Relaxed structures from a DFT study of an As vacancy near the interface of pseudomorphic In0.5Al0.5As on In0.5Ga0.5As(001)

They can include metastable forms and reference structures, such as a clean host or a free molecule. Learned potentials proposed many of the starting structures, and made any amorphous part.

A periodic cell (Al24As95Ga24In48, charge -4, net moment 1 μB), relaxed in r2SCAN:
191
Lattice="11.8138 0 0 0 11.8138 0 0 0 35.1779" pbc="T T T"
As 4.311 1.46 0.692
As 10.219 1.457 0.691
As 1.605 4.443 0.697
As 7.511 4.443 0.696
As 4.314 7.364 0.693
As 10.22 7.366 0.692
As 7.512 10.349 0.696
As 1.605 10.352 0.698
In 0.016 0.013 2.189
In 5.923 0.011 2.184
Ga 2.972 2.963 2.171
Ga 8.879 2.961 2.167
In 0.02 5.92 2.188
In 5.926 5.918 2.19
Ga 2.975 8.87 2.166
Ga 8.88 8.868 2.17
As 1.612 1.498 3.642
As 7.519 1.494 3.637
As 4.331 4.433 3.641
As 10.24 4.431 3.635
As 1.615 7.409 3.636
As 7.522 7.403 3.643
As 4.337 10.335 3.638
As 10.237 10.338 3.641
Ga 2.982 0.014 5.103
Ga 8.884 0.018 5.111
In 0.031 2.982 5.136
In 5.934 2.97 5.132
Ga 2.987 5.938 5.109
Ga 8.898 5.927 5.108
In 0.033 8.884 5.136
In 5.945 8.885 5.141
As 4.341 1.474 6.567
As 10.246 1.486 6.568
As 1.62 4.482 6.57
As 7.535 4.461 6.566
As 4.342 7.406 6.579
As 10.258 7.39 6.577
As 1.63 10.368 6.576
As 7.542 10.364 6.592
Ga 2.988 2.986 8.02
Ga 8.896 2.979 8.044
In 0.033 0.028 8.066
In 5.959 5.946 8.064
In 0.056 5.96 8.098
Ga 2.992 8.894 8.074
Ga 8.924 8.884 8.069
In 5.918 11.811 8.085
As 1.615 1.546 9.48
As 7.536 1.497 9.492
As 4.351 4.445 9.466
As 10.257 4.451 9.506
As 1.65 7.429 9.548
As 7.548 7.428 9.516
As 10.313 10.326 9.535
As 4.33 10.354 9.549
Ga 8.899 11.809 10.95
Ga 2.889 0.034 11.001
In 0.033 2.991 11.013
In 5.944 2.991 10.964
Ga 3.095 5.96 11.005
Ga 8.926 5.954 10.988
In 5.863 8.778 11.051
In 0.176 8.983 11.122
As 4.325 1.532 12.383
As 10.229 1.482 12.424
As 1.627 4.496 12.432
As 7.545 4.459 12.421
As 10.308 7.419 12.449
As 7.522 10.346 12.383
As 4.198 7.474 12.55
As 1.841 10.345 12.608
In 5.859 5.936 13.803
In 0.057 11.789 13.821
In 5.852 11.766 13.839
Ga 2.959 2.981 13.883
Ga 8.88 2.968 13.89
Ga 8.877 8.875 13.877
In 0.136 6.025 14.002
As 1.519 1.549 15.345
As 7.49 1.467 15.3
As 10.244 4.474 15.323
As 7.507 7.345 15.317
As 1.818 7.548 15.293
As 10.26 10.325 15.346
As 4.309 4.446 15.363
Ga 4.368 10.493 15.497
In 5.776 8.735 16.701
Ga 2.834 0.011 16.775
In 5.878 2.918 16.783
In 11.752 2.974 16.821
Ga 2.849 5.919 16.783
Ga 8.849 5.895 16.774
In 0.052 8.762 16.759
Ga 8.829 11.775 16.76
As 7.431 10.271 18.204
As 10.165 1.447 18.275
As 4.252 1.467 18.28
As 1.565 4.404 18.31
As 7.479 4.411 18.265
As 4.266 7.303 18.327
As 10.185 7.377 18.271
As 1.519 10.333 18.312
Al 2.923 2.931 19.744
Al 8.819 2.929 19.715
In 5.874 5.857 19.748
In 11.773 5.896 19.726
Al 2.918 8.847 19.706
Al 8.802 8.849 19.689
In 5.871 11.774 19.678
In 11.742 11.78 19.752
As 1.559 1.45 21.217
As 7.462 1.445 21.194
As 4.268 4.391 21.244
As 10.172 4.402 21.208
As 1.568 7.373 21.212
As 7.479 7.364 21.205
As 4.273 10.315 21.202
As 10.135 10.301 21.224
In 5.874 2.91 22.673
In 11.78 2.934 22.665
Al 2.916 5.89 22.662
Al 8.827 5.886 22.654
In 5.872 8.838 22.653
In 11.769 8.839 22.658
Al 2.919 11.786 22.654
Al 8.806 11.791 22.661
As 10.173 1.448 24.138
As 1.567 4.415 24.148
As 7.476 4.409 24.139
As 4.272 7.359 24.143
As 10.176 7.353 24.146
As 1.565 10.317 24.14
As 4.267 1.437 24.152
As 7.465 10.318 24.151
Al 2.922 2.931 25.592
Al 8.83 2.932 25.591
In 5.877 5.885 25.602
In 11.782 5.888 25.611
Al 2.919 8.838 25.591
Al 8.827 8.839 25.592
In 5.87 11.788 25.619
In 11.781 11.795 25.602
As 1.572 1.462 27.075
As 7.482 1.463 27.076
As 4.275 4.4 27.072
As 10.18 4.399 27.075
As 1.575 7.37 27.078
As 7.481 7.367 27.075
As 4.268 10.302 27.08
As 10.181 10.307 27.071
In 5.885 2.94 28.548
In 11.792 2.939 28.548
Al 2.932 5.889 28.527
Al 8.837 5.888 28.527
In 5.885 8.843 28.549
In 11.791 8.848 28.548
Al 2.928 11.796 28.529
Al 8.839 11.797 28.526
As 4.285 1.448 30.004
As 10.192 1.448 30.006
As 1.583 4.425 30.008
As 7.49 4.425 30.01
As 4.285 7.354 30.008
As 10.192 7.355 30.004
As 1.581 10.332 30.011
As 7.49 10.332 30.007
Al 2.943 2.942 31.459
Al 8.85 2.942 31.461
In 5.897 5.9 31.495
In 11.804 5.901 31.493
Al 2.943 8.849 31.462
Al 8.85 8.849 31.459
In 5.897 11.807 31.492
In 11.802 11.808 31.495
As 1.598 1.482 32.942
As 7.504 1.48 32.943
As 4.293 4.405 32.937
As 10.201 4.406 32.937
As 1.598 7.388 32.944
As 7.505 7.388 32.942
As 4.294 10.314 32.938
As 10.2 10.312 32.938
In 0.002 2.955 34.433
In 5.908 2.955 34.432
Al 2.957 5.903 34.401
Al 8.863 5.903 34.4
In 0.002 8.863 34.434
In 5.909 8.861 34.432
Al 2.955 11.811 34.4
Al 8.863 11.809 34.4

A periodic cell (Al24As95Ga24In48, charge -3), relaxed in r2SCAN:
191
Lattice="11.8138 0 0 0 11.8138 0 0 0 35.1779" pbc="T T T"
As 4.31 1.467 0.696
As 10.218 1.465 0.695
As 1.607 4.446 0.697
As 7.513 4.446 0.697
As 4.313 7.372 0.695
As 10.218 7.373 0.696
As 1.607 10.355 0.698
As 7.514 10.352 0.696
In 0.009 0.009 2.193
In 5.917 0.008 2.187
Ga 2.964 2.961 2.173
Ga 8.871 2.958 2.17
In 0.014 5.917 2.19
In 5.919 5.915 2.193
Ga 2.967 8.867 2.169
Ga 8.872 8.867 2.173
As 1.607 1.496 3.635
As 7.513 1.493 3.632
As 4.326 4.427 3.635
As 10.235 4.425 3.628
As 1.61 7.407 3.631
As 7.517 7.401 3.636
As 4.332 10.33 3.63
As 10.232 10.333 3.636
Ga 2.971 0.004 5.101
Ga 8.873 0.009 5.11
In 0.019 2.971 5.135
In 5.924 2.961 5.135
Ga 2.977 5.929 5.107
Ga 8.887 5.917 5.106
In 0.022 8.875 5.138
In 5.933 8.875 5.141
As 4.333 1.461 6.56
As 10.237 1.475 6.562
As 1.611 4.474 6.561
As 7.526 4.453 6.561
As 4.334 7.393 6.572
As 10.249 7.377 6.57
As 1.621 10.361 6.571
As 7.532 10.357 6.584
Ga 2.977 2.973 8.014
Ga 8.884 2.967 8.043
In 0.023 0.017 8.068
In 0.045 5.947 8.099
In 5.948 5.934 8.066
Ga 2.98 8.881 8.072
Ga 8.91 8.871 8.063
In 5.908 11.799 8.086
As 1.604 1.539 9.473
As 7.526 1.488 9.486
As 4.341 4.429 9.457
As 10.247 4.438 9.5
As 1.64 7.419 9.541
As 7.537 7.419 9.511
As 4.32 10.341 9.542
As 10.298 10.312 9.523
Ga 8.889 11.798 10.947
Ga 2.877 0.025 10.994
In 0.024 2.982 11.015
In 5.934 2.98 10.965
Ga 3.086 5.945 10.999
Ga 8.917 5.944 10.986
In 5.855 8.77 11.052
In 0.161 8.973 11.115
As 4.317 1.519 12.378
As 10.223 1.471 12.418
As 1.621 4.488 12.427
As 7.538 4.451 12.415
As 10.302 7.408 12.443
As 7.515 10.338 12.379
As 4.189 7.46 12.54
As 1.828 10.334 12.592
In 5.853 5.929 13.803
In 0.053 11.781 13.819
In 5.85 11.761 13.84
Ga 2.955 2.972 13.882
Ga 8.877 2.962 13.888
Ga 8.873 8.867 13.876
In 0.134 6.021 14.002
As 1.518 1.541 15.342
As 7.489 1.464 15.298
As 10.244 4.469 15.318
As 7.504 7.34 15.315
As 1.82 7.547 15.286
As 10.257 10.319 15.343
As 4.306 4.438 15.359
Ga 4.38 10.497 15.515
In 5.786 8.735 16.71
Ga 2.836 0.013 16.78
In 5.88 2.917 16.784
In 11.754 2.972 16.819
Ga 2.849 5.918 16.779
Ga 8.851 5.892 16.772
In 0.055 8.76 16.758
Ga 8.83 11.773 16.758
As 7.438 10.274 18.21
As 10.167 1.447 18.272
As 4.255 1.469 18.283
As 1.568 4.404 18.307
As 7.482 4.411 18.264
As 4.268 7.302 18.325
As 10.188 7.377 18.268
As 1.521 10.333 18.311
Al 2.928 2.937 19.746
Al 8.824 2.932 19.714
In 5.879 5.86 19.747
In 11.779 5.899 19.724
Al 2.924 8.85 19.706
Al 8.81 8.852 19.691
In 5.877 11.778 19.68
In 11.747 11.783 19.75
As 7.468 1.45 21.197
As 1.564 1.454 21.217
As 4.275 4.397 21.247
As 10.179 4.406 21.209
As 1.573 7.377 21.213
As 7.485 7.368 21.205
As 4.279 10.318 21.204
As 10.143 10.305 21.227
In 5.881 2.917 22.674
In 11.787 2.94 22.664
Al 2.923 5.897 22.663
Al 8.834 5.891 22.654
In 5.88 8.843 22.654
In 11.778 8.845 22.659
Al 2.926 11.792 22.654
Al 8.814 11.798 22.663
As 10.18 1.456 24.143
As 7.484 4.416 24.143
As 4.279 7.368 24.148
As 10.184 7.361 24.149
As 1.573 10.324 24.144
As 4.274 1.445 24.155
As 1.574 4.422 24.151
As 7.473 10.324 24.154
Al 2.93 2.94 25.595
Al 8.839 2.942 25.594
In 5.885 5.894 25.602
In 11.79 5.896 25.61
Al 2.929 8.848 25.594
Al 8.836 8.847 25.594
In 5.879 11.796 25.617
In 11.79 11.803 25.602
As 1.58 1.472 27.08
As 7.489 1.472 27.08
As 4.285 4.411 27.078
As 10.191 4.41 27.081
As 1.583 7.379 27.082
As 7.488 7.377 27.079
As 4.278 10.313 27.087
As 10.191 10.318 27.078
In 5.893 2.947 28.548
Al 2.939 5.898 28.531
Al 8.845 5.899 28.531
In 11.799 8.855 28.549
Al 2.935 11.806 28.533
Al 8.846 11.806 28.53
In 11.799 2.946 28.55
In 5.892 8.85 28.55
As 4.292 1.46 30.011
As 10.198 1.459 30.012
As 1.591 4.433 30.012
As 7.497 4.432 30.013
As 4.292 7.365 30.013
As 10.199 7.367 30.011
As 1.589 10.34 30.015
As 7.497 10.339 30.011
In 11.807 -0.001 31.492
Al 2.947 2.95 31.467
Al 8.854 2.95 31.468
In 5.901 5.905 31.492
In 11.808 5.906 31.491
Al 2.947 8.857 31.468
Al 8.854 8.857 31.467
In 5.9 11.812 31.49
As 1.598 1.486 32.944
As 7.505 1.485 32.944
As 4.301 4.416 32.943
As 10.208 4.416 32.943
As 1.599 7.393 32.945
As 7.506 7.392 32.944
As 4.301 10.323 32.944
As 10.208 10.322 32.944
Al 2.955 0.003 34.404
Al 8.862 0.001 34.403
In 0.003 2.958 34.434
In 5.909 2.957 34.434
Al 2.957 5.908 34.404
Al 8.863 5.909 34.404
In 0.003 8.865 34.435
In 5.91 8.864 34.433

A periodic cell (Al24As95Ga24In48, charge -2, net moment 1 μB), relaxed in r2SCAN:
191
Lattice="11.8138 0 0 0 11.8138 0 0 0 35.1779" pbc="T T T"
As 4.302 1.45 0.714
As 10.209 1.454 0.705
As 1.597 4.431 0.708
As 7.505 4.43 0.705
As 4.303 7.359 0.704
As 10.211 7.359 0.711
As 1.597 10.337 0.706
As 7.503 10.337 0.71
Ga 2.941 2.932 2.186
Ga 8.85 2.932 2.18
In 5.894 5.883 2.196
In 11.802 5.883 2.205
Ga 2.943 8.837 2.178
Ga 8.849 8.839 2.185
In 5.89 11.784 2.209
In 11.8 11.791 2.195
As 7.49 1.461 3.648
As 1.578 1.457 3.651
As 4.303 4.395 3.651
As 10.208 4.389 3.655
As 1.588 7.367 3.652
As 7.488 7.362 3.65
As 4.295 10.286 3.659
As 10.208 10.304 3.651
In 5.889 2.917 5.147
Ga 2.941 5.873 5.127
Ga 8.838 5.867 5.125
In 11.801 8.83 5.144
Ga 2.926 11.771 5.123
Ga 8.837 11.779 5.124
In 11.791 2.909 5.155
In 5.882 8.805 5.157
As 4.297 1.411 6.576
As 10.19 1.422 6.604
As 1.584 4.398 6.587
As 7.48 4.398 6.601
As 4.304 7.307 6.621
As 10.2 7.337 6.577
As 1.566 10.314 6.608
As 7.468 10.312 6.582
Ga 2.936 2.887 8.048
Ga 8.827 8.814 8.046
Ga 8.818 2.895 8.086
In 5.877 5.815 8.143
In 11.79 5.863 8.069
Ga 2.946 8.826 8.072
In 5.869 11.76 8.1
In 11.76 11.758 8.122
As 1.565 1.452 9.523
As 10.195 4.375 9.516
As 1.58 7.338 9.505
As 7.484 7.351 9.522
As 10.123 10.285 9.546
As 7.463 1.415 9.561
As 4.318 4.25 9.572
As 4.29 10.281 9.557
Ga 2.953 5.815 10.935
In 11.774 2.907 11.023
Ga 8.83 5.848 10.989
In 11.764 8.809 10.964
Ga 2.908 11.792 11.018
In 5.96 8.859 11.054
Ga 8.729 11.714 11.105
In 5.86 2.747 11.175
As 4.3 7.295 12.339
As 1.578 4.407 12.432
As 10.191 7.339 12.433
As 1.522 10.297 12.393
As 10.164 1.435 12.459
As 7.481 4.369 12.464
As 4.294 1.201 12.683
As 7.275 10.422 12.677
Ga 8.81 8.885 13.835
Ga 3.167 8.987 13.785
Ga 2.935 2.908 13.88
In 0.04 5.945 13.922
In 5.882 5.893 13.882
In 11.802 11.795 13.905
Ga 8.774 2.858 13.982
In 4.849 10.991 14.636
As 7.299 1.271 15.191
As 10.203 4.442 15.325
As 7.503 7.392 15.324
As 1.698 7.491 15.261
As 1.548 1.521 15.367
As 4.313 4.4 15.352
As 10.198 10.324 15.356
In 5.976 9.105 16.632
Ga 8.816 0.092 16.726
Ga 3.187 0.154 16.692
In 6.011 2.924 16.742
Ga 2.989 5.981 16.737
In 11.808 3.029 16.831
Ga 8.888 5.948 16.793
In 0.087 8.919 16.768
As 4.375 7.537 18.134
As 10.265 7.448 18.244
As 1.727 10.451 18.162
As 10.22 1.511 18.258
As 4.361 1.615 18.327
As 1.635 4.519 18.256
As 7.53 4.476 18.252
As 7.558 10.414 18.289
In 5.933 6.024 19.636
Al 2.995 8.94 19.648
In 0.079 0.052 19.653
In 5.934 0.069 19.721
Al 8.889 3.006 19.71
Al 2.99 3.067 19.739
In 0.027 5.973 19.721
Al 8.91 8.922 19.709
As 1.636 1.547 21.182
As 7.541 1.543 21.205
As 10.243 4.478 21.194
As 4.353 4.553 21.183
As 7.545 7.445 21.177
As 1.649 7.469 21.166
As 4.331 10.384 21.185
As 10.278 10.402 21.172
Al 2.981 0.056 22.632
Al 8.905 0.052 22.632
In 5.93 3.032 22.637
Al 2.984 5.992 22.641
Al 8.884 5.958 22.637
In 0.04 8.92 22.644
In 5.937 8.912 22.642
In 0.026 2.998 22.654
As 4.333 1.531 24.113
As 10.24 1.516 24.134
As 1.634 4.494 24.116
As 7.537 4.49 24.132
As 4.336 7.44 24.138
As 10.244 7.428 24.117
As 1.636 10.398 24.131
As 7.545 10.392 24.116
In 0.023 0.039 25.601
In 5.931 0.046 25.58
Al 2.974 3 25.573
Al 8.88 2.994 25.582
In 0.021 5.947 25.591
In 5.926 5.949 25.6
Al 2.978 8.911 25.588
Al 8.885 8.9 25.574
As 1.626 1.526 27.064
As 7.529 1.52 27.065
As 4.324 4.457 27.067
As 10.234 4.458 27.065
As 1.624 7.429 27.065
As 7.534 7.43 27.065
As 4.333 10.375 27.066
As 10.232 10.362 27.067
Al 2.969 0.032 28.522
Al 8.873 0.025 28.521
In 0.013 2.979 28.542
In 5.918 2.977 28.542
Al 2.966 5.935 28.522
Al 8.874 5.934 28.522
In 0.012 8.884 28.543
In 5.921 8.889 28.541
As 4.318 1.489 30.009
As 10.224 1.487 30.006
As 1.617 4.461 30.006
As 7.523 4.46 30.005
As 4.319 7.395 30.005
As 10.224 7.394 30.007
As 1.618 10.369 30.003
As 7.524 10.368 30.007
In 0.004 0.009 31.489
In 5.911 0.009 31.489
Al 2.958 2.965 31.467
Al 8.865 2.964 31.466
In 0.004 5.916 31.489
In 5.911 5.916 31.488
Al 2.959 8.872 31.464
Al 8.865 8.871 31.466
As 1.608 1.492 32.946
As 7.514 1.492 32.947
As 4.311 4.423 32.948
As 10.217 4.424 32.947
As 1.608 7.399 32.945
As 7.515 7.399 32.946
As 4.31 10.331 32.947
As 10.216 10.33 32.948
In 5.902 2.943 34.44
In 11.81 2.947 34.436
Al 2.949 5.901 34.408
Al 8.858 5.902 34.41
In 5.903 8.854 34.436
In 11.809 8.852 34.437
Al 2.95 11.809 34.41
Al 8.855 11.808 34.41

A periodic cell (Al24As95Ga24In48, charge -1), relaxed in r2SCAN:
191
Lattice="11.8138 0 0 0 11.8138 0 0 0 35.1779" pbc="T T T"
As 4.303 1.447 0.711
As 10.21 1.451 0.702
As 1.598 4.425 0.706
As 7.505 4.426 0.703
As 4.304 7.355 0.701
As 10.211 7.356 0.709
As 1.597 10.332 0.702
As 7.502 10.331 0.707
Ga 2.942 2.928 2.179
Ga 8.851 2.93 2.172
In 5.896 5.88 2.187
In 11.804 5.879 2.196
Ga 2.943 8.833 2.169
Ga 8.849 8.835 2.178
In 5.89 11.779 2.199
In 11.801 11.788 2.187
As 1.58 1.451 3.646
As 7.493 1.454 3.637
As 4.305 4.393 3.645
As 10.21 4.388 3.649
As 1.59 7.363 3.644
As 7.488 7.359 3.645
As 10.21 10.301 3.645
As 4.294 10.283 3.651
In 5.892 2.908 5.126
In 11.794 2.907 5.14
Ga 2.942 5.872 5.114
Ga 8.841 5.866 5.112
In 5.88 8.803 5.142
In 11.803 8.825 5.128
Ga 2.926 11.765 5.113
Ga 8.84 11.778 5.11
As 4.3 1.407 6.563
As 10.197 1.419 6.594
As 1.585 4.396 6.575
As 7.486 4.386 6.583
As 4.302 7.308 6.612
As 10.205 7.337 6.569
As 1.563 10.306 6.602
As 7.47 10.31 6.568
Ga 2.941 2.886 8.022
Ga 8.828 8.817 8.024
Ga 8.83 2.898 8.065
In 5.879 5.802 8.107
In 11.795 5.862 8.053
Ga 2.939 8.818 8.06
In 5.873 11.756 8.078
In 11.762 11.754 8.109
As 7.459 1.428 9.54
As 1.573 1.454 9.504
As 4.316 4.254 9.55
As 10.207 4.371 9.509
As 1.579 7.328 9.506
As 7.503 7.322 9.486
As 4.286 10.284 9.538
As 10.12 10.284 9.541
Ga 2.958 5.802 10.928
In 11.79 2.903 11.005
Ga 8.844 5.843 10.977
In 5.922 8.782 10.97
In 11.763 8.806 10.953
Ga 2.908 11.801 10.995
In 5.87 2.78 11.142
Ga 8.752 11.758 11.061
As 4.285 7.285 12.344
As 1.593 4.382 12.444
As 10.206 7.325 12.435
As 1.526 10.305 12.367
As 10.176 1.443 12.458
As 7.488 4.381 12.459
As 4.319 1.222 12.646
As 7.342 10.306 12.555
Ga 3.234 9.087 13.756
Ga 2.999 2.921 13.887
In 5.902 5.918 13.873
In 0.079 5.956 13.922
Ga 8.819 8.821 13.861
In 11.779 11.745 13.877
Ga 8.794 2.881 13.963
In 5.29 10.971 14.287
As 7.333 1.279 15.186
As 1.74 7.534 15.235
As 1.57 1.476 15.339
As 10.218 4.458 15.322
As 4.322 4.432 15.355
As 7.446 7.436 15.378
As 10.172 10.318 15.354
In 5.909 9.278 16.606
In 6.01 2.936 16.7
Ga 2.991 6.023 16.743
In 0.042 8.865 16.722
Ga 8.813 0.085 16.755
In 0.003 3.033 16.83
Ga 8.864 5.95 16.793
Ga 2.774 0.332 17.103
As 4.39 7.586 18.116
As 1.648 4.523 18.246
As 10.219 1.523 18.256
As 4.402 1.608 18.35
As 7.51 4.465 18.25
As 10.256 7.426 18.254
As 1.598 10.368 18.269
As 7.575 10.405 18.313
In 5.926 6.046 19.623
In 11.81 0.074 19.744
Al 8.879 3.009 19.716
In 0.027 5.955 19.728
Al 3.017 8.909 19.7
Al 8.911 8.905 19.726
In 5.961 0.027 19.773
Al 2.98 3.077 19.754
As 7.541 1.548 21.219
As 1.632 1.551 21.193
As 10.238 4.47 21.198
As 4.36 4.555 21.175
As 7.539 7.435 21.184
As 1.641 7.45 21.18
As 4.327 10.376 21.212
As 10.251 10.373 21.219
Al 8.882 5.95 22.648
Al 8.888 0.05 22.663
Al 2.976 0.057 22.654
In 0.02 3.001 22.677
In 5.928 3.037 22.655
Al 2.98 5.976 22.653
In 0.046 8.906 22.678
In 5.939 8.897 22.667
As 4.332 1.531 24.12
As 10.238 1.51 24.145
As 1.631 4.49 24.128
As 7.536 4.489 24.142
As 4.332 7.425 24.145
As 10.239 7.417 24.127
As 1.636 10.397 24.144
As 7.534 10.387 24.134
In 0.019 0.034 25.619
In 5.923 0.044 25.6
Al 2.971 2.995 25.587
Al 8.878 2.99 25.594
In 0.017 5.942 25.609
In 5.924 5.944 25.618
Al 2.978 8.903 25.599
Al 8.883 8.894 25.588
As 1.625 1.521 27.071
As 7.527 1.516 27.071
As 4.322 4.45 27.074
As 10.231 4.451 27.074
As 1.622 7.425 27.071
As 7.532 7.426 27.073
As 4.329 10.367 27.074
As 10.23 10.354 27.074
Al 2.966 0.026 28.53
Al 8.871 0.021 28.528
Al 2.964 5.93 28.529
Al 8.873 5.929 28.53
In 0.011 2.974 28.554
In 5.917 2.973 28.553
In 0.011 8.879 28.554
In 5.921 8.884 28.552
As 4.316 1.482 30.012
As 10.222 1.481 30.009
As 1.616 4.458 30.01
As 7.522 4.456 30.009
As 4.317 7.39 30.008
As 10.223 7.388 30.011
As 1.616 10.365 30.009
As 7.524 10.365 30.011
In 0.003 0.004 31.493
In 5.91 0.005 31.494
Al 2.958 2.961 31.469
Al 8.864 2.959 31.469
In 0.004 5.911 31.493
In 5.91 5.911 31.492
Al 2.958 8.867 31.468
Al 8.865 8.867 31.469
As 1.607 1.488 32.946
As 7.513 1.488 32.948
As 4.31 4.418 32.949
As 10.216 4.419 32.947
As 1.607 7.394 32.946
As 7.515 7.394 32.946
As 4.309 10.326 32.948
As 10.215 10.326 32.949
In 5.902 2.939 34.437
In 11.811 2.943 34.433
Al 2.949 5.896 34.407
Al 8.858 5.898 34.408
In 5.904 8.849 34.432
In 11.809 8.848 34.434
Al 2.95 11.805 34.408
Al 8.855 11.804 34.41

A periodic cell (Al24As95Ga24In48, charge -1), relaxed in r2SCAN:
191
Lattice="11.8138 0 0 0 11.8138 0 0 0 35.1779" pbc="T T T"
As 4.309 1.457 0.714
As 10.215 1.46 0.71
As 1.602 4.434 0.712
As 7.511 4.432 0.712
As 4.309 7.365 0.71
As 10.217 7.365 0.713
As 1.605 10.338 0.714
As 7.507 10.342 0.714
Ga 2.952 2.941 2.184
Ga 8.861 2.941 2.186
In 5.906 5.895 2.196
In 11.812 5.894 2.202
Ga 2.957 8.844 2.187
Ga 8.861 8.85 2.184
In 5.902 11.799 2.207
In 11.812 11.802 2.195
As 1.593 1.468 3.657
As 7.503 1.469 3.662
As 4.315 4.406 3.656
As 10.221 4.405 3.665
As 1.597 7.373 3.662
As 7.503 7.375 3.657
As 4.314 10.303 3.67
As 10.222 10.315 3.657
In 5.905 2.936 5.148
Ga 2.956 5.883 5.13
Ga 8.857 5.888 5.13
In 0.001 8.844 5.146
Ga 2.94 11.785 5.127
Ga 8.86 11.792 5.131
In 11.813 2.929 5.154
In 5.917 8.834 5.162
As 4.318 1.424 6.586
As 10.219 1.439 6.611
As 1.604 4.405 6.607
As 7.496 4.421 6.608
As 4.314 7.346 6.61
As 10.22 7.358 6.599
As 1.573 10.334 6.618
As 7.52 10.318 6.616
Ga 2.957 2.888 8.06
Ga 8.85 2.922 8.072
In 0.003 5.887 8.075
In 5.9 5.876 8.115
Ga 2.956 8.847 8.066
Ga 8.886 8.838 8.102
In 5.902 11.773 8.092
In 11.773 11.773 8.139
As 7.503 1.433 9.546
As 4.324 4.324 9.535
As 10.222 4.396 9.52
As 1.594 7.378 9.523
As 7.492 7.392 9.549
As 1.602 1.427 9.559
As 4.314 10.297 9.553
As 10.207 10.292 9.647
Ga 2.952 5.846 10.93
In 11.801 2.91 11.002
Ga 8.87 5.897 10.974
In 5.909 2.856 11.061
In 0.097 8.858 11.108
In 5.924 8.867 11.076
Ga 2.958 11.759 11.059
Ga 8.764 11.762 11.112
As 1.561 4.445 12.418
As 7.545 4.375 12.422
As 4.339 7.25 12.382
As 10.193 7.397 12.447
As 10.244 1.408 12.476
As 4.314 1.39 12.555
As 1.78 10.236 12.631
As 7.289 10.431 12.679
Ga 8.868 2.903 13.908
Ga 2.94 2.986 13.86
In 5.959 5.846 13.877
In 11.776 5.905 13.906
Ga 8.796 8.882 13.894
In 0.061 11.747 13.935
Ga 3.28 8.671 14.126
In 5.469 11.739 14.504
As 1.607 1.529 15.337
As 7.428 7.439 15.349
As 7.471 1.471 15.356
As 4.311 4.429 15.358
As 10.179 4.434 15.357
As 1.579 7.337 15.36
As 10.203 10.328 15.364
In 5.346 8.966 16.163
Ga 3.25 0.209 16.665
In 5.972 3.023 16.83
In 11.785 2.961 16.831
Ga 2.92 5.888 16.828
Ga 8.844 5.986 16.803
In 0.063 8.913 16.802
Ga 8.781 11.784 16.819
As 7.274 10.223 18.029
As 1.769 10.457 18.106
As 4.306 7.469 18.154
As 10.191 1.454 18.261
As 4.381 1.598 18.349
As 1.565 4.436 18.3
As 7.541 4.508 18.296
As 10.233 7.446 18.252
In 0.082 0.022 19.645
Al 2.971 8.922 19.645
Al 8.764 8.927 19.594
Al 8.876 2.973 19.719
In 5.909 6.024 19.671
In 11.798 5.957 19.738
In 5.96 11.784 19.668
Al 2.951 3.016 19.762
As 10.204 10.366 21.079
As 1.609 1.507 21.197
As 7.508 1.498 21.168
As 4.322 4.521 21.172
As 10.214 4.451 21.199
As 1.613 7.459 21.153
As 7.517 7.455 21.172
As 4.311 10.366 21.169
Al 2.962 0.019 22.638
Al 8.888 0.028 22.599
In 5.904 2.992 22.622
Al 8.852 5.946 22.628
Al 2.954 5.974 22.631
In 5.903 8.903 22.65
In 11.782 8.904 22.605
In 0.003 2.979 22.665
As 4.312 1.503 24.108
As 10.214 1.486 24.118
As 1.614 4.478 24.109
As 7.508 4.464 24.108
As 4.309 7.416 24.127
As 10.214 7.408 24.106
As 1.587 10.365 24.102
As 7.531 10.38 24.101
In 0.004 0.02 25.594
In 5.921 0.031 25.578
Al 2.959 2.983 25.568
Al 8.86 2.976 25.567
In 0.001 5.936 25.585
In 5.906 5.928 25.591
Al 2.944 8.891 25.572
Al 8.863 8.888 25.568
As 4.31 10.356 27.046
As 1.609 1.511 27.053
As 7.516 1.509 27.059
As 4.308 4.441 27.061
As 10.214 4.442 27.051
As 1.604 7.414 27.06
As 7.514 7.415 27.053
As 10.215 10.346 27.06
Al 2.958 0.02 28.512
Al 8.862 0.015 28.517
In 0 2.971 28.535
In 5.908 2.969 28.541
Al 2.953 5.923 28.517
Al 8.861 5.923 28.513
In 0 8.876 28.542
In 5.905 8.879 28.531
As 4.307 1.478 30.003
As 10.215 1.478 30.001
As 1.606 4.451 30.001
As 7.515 4.453 30.001
As 4.308 7.386 29.999
As 10.213 7.383 30.002
As 1.609 10.361 29.998
As 7.512 10.357 29.999
In 0.002 0.006 31.485
In 5.907 0.005 31.485
Al 2.954 2.96 31.464
Al 8.862 2.961 31.463
In 0 5.913 31.486
In 5.907 5.914 31.485
Al 2.955 8.868 31.462
Al 8.86 8.867 31.463
As 1.606 1.488 32.948
As 7.512 1.489 32.945
As 4.308 4.422 32.946
As 10.214 4.422 32.947
As 1.606 7.396 32.945
As 7.512 7.396 32.947
As 4.308 10.329 32.947
As 10.215 10.329 32.947
In 5.907 2.949 34.435
In 0 2.951 34.434
Al 2.953 5.904 34.409
Al 8.861 5.904 34.411
In 0.001 8.857 34.435
In 5.907 8.858 34.434
Al 2.954 11.81 34.412
Al 8.859 11.811 34.41
